At the r²SCAN with HSE06's shift level, amorphous Ti37Si33Nb30 oxide (remark: a learned potential made the glass) shows a computed Tauc-plot optical bandgap of 4.35 eV and an index of refraction at 633 nm of 1.970.
At the r²SCAN with HSE06's shift level, a-Al2O3–TiO2 (61.3 mol% Al2O3, 38.7 mol% TiO2) (remark: a learned potential made the glass) shows a computed Tauc-plot optical bandgap of 4.36 eV and an index of refraction at 633 nm of 1.876.
According to r²SCAN with HSE06's shift, a-Ge36S64 (at.%) (remark: a learned potential made the glass; this method failed a lab check: Tauc gap, between like materials) has a computed Tauc-plot optical bandgap of 2.37 eV.
At the r²SCAN with HSE06's shift level, a-(Al2O3)0.62(P2O5)0.25(Na2O)0.13 (remark: a learned potential made the glass) shows a computed Tauc-plot optical bandgap of 6.25 eV and an index of refraction at 633 nm of 1.563.
According to r²SCAN with HSE06's shift, amorphous Al51Ta49 oxide (remark: a learned potential made the glass) has a computed Tauc-plot optical bandgap of 4.90 eV and an index of refraction at 633 nm of 1.899.
According to r²SCAN with HSE06's shift, a-(HfO2)0.701(Al2O3)0.299 (remark: a learned potential made the glass) has a computed Tauc-plot optical bandgap of 5.74 eV and an index of refraction at 633 nm of 1.915.
At the r²SCAN with HSE06's shift level, amorphous Si59Y24Al17 oxide (remark: a learned potential made the glass) shows a computed Tauc-plot optical bandgap of 6.51 eV and an index of refraction at 633 nm of 1.635.
According to r²SCAN with HSE06's shift, a-Si0.64Al0.27Ca0.09O1.23N0.37 (remark: a learned potential made the glass) has a computed Tauc-plot optical bandgap of 5.75 eV and an index of refraction at 633 nm of 1.660.